Computed values

compound & symmetry & case & method & remark & result \\
\hline
Rb$_5$AuO$_2$Te & P4/mmm, no. 123 & - & r2SCAN & doubtful & hole mass (harmonic mean over directions) 2.217 m_e \\
Cu$_2$Co$_2$PtNi & P4/mmm, no. 123 & biaxially strained by +0.5% in the (001) plane & r2SCAN & - & lattice constant a 2.613 Å; lattice constant c 10.51 Å; density 11.55 g/cm³; mean distance to the nearest neighbour 2.510 Å; shortest distance from Co to its first shell of neighbours 2.529 Å; longest distance from Co to its first shell of neighbours 2.648 Å \\
Y2AsTe & R-3m & - & PET-MAD-S 1.6 (machine-learned potential) & without LO-TO splitting & top optical phonon 209 cm-1 \\
GaAl$_2$B$_2$N$_5$ & Cm, no. 8 & +1.8% [001]/[010] shear strain & r2SCAN+D3(BJ)-ATM & - & computed smallest direct gap 3.608 eV \\